Simulation summary

LDA gives Mn2Au10AlIn [I4/mmm] (spins alternating (101) planes) a N(E) within ~0.4 eV of E_F of 0.548 states/eV per atom and a largest single-site spin moment (m_max) of 3.950 Bohr magnetons.